Calculated properties

WMo2CrN4 (P3m1), -4.5% uniaxial strain along [0001]
functional: PBEsol
a-axis lattice constant: 2.830 Å
c: 10.63 Å
density ρ: 10.89 g cm⁻³
mean nearest-neighbour distance: 2.082 Å
shortest Cr nearest-neighbour distance: 2.019 Å
maximum distance from Cr to its first-shell neighbors: 2.039 Å